First-principles data

crystal	space group	system	theory	remark	result	lab value
InAlB6P4Sb4	Cm	-	PBE	-	density 4.824 g/cm³; mean distance to the nearest neighbour 2.064 Å; lattice constant a 10.94 Å; lattice constant b 6.678 Å; lattice constant c 8.139 Å; β of the conventional cell 108.7 °	-
NbLuO4	P2/c	-	PBEsol	doubtful: it includes the strain energy of another functional's geometry	formation energy -3.21 eV per atom	-
α-BeBr2	-	neutral Xe interstitial defect, 30-atom cell, Be-rich	rev-vdW-DF2	-	formation energy 2.19 eV	-
NiAs-type CrSb	P6_3/mmc	(10-10) face, 10.3 Å film	PBEsol	-	work function 4.86 eV	-
GaInSe2	P-3m1	-	PBE0@PBE	-	computed band gap 1.76 eV	-
corundum-type Ga2O3	-	(0001) face, 9.0 Å film	WC	doubtful: it includes the strain energy of another functional's geometry	surface energy 1.11 J/m²	-
Pd	Fm-3m	(111) surface, 9.1 Å film	PBEsol	doubtful: it includes the strain energy of another functional's geometry	surface energy 1.73 J/m²	Pd (fcc, Fm-3m): mean surface energy 2.1 J/m²
Nb4C2PS	P-6m2	(11-20) face, 5.0 Å film	PBE	-	work function 4.04 eV	-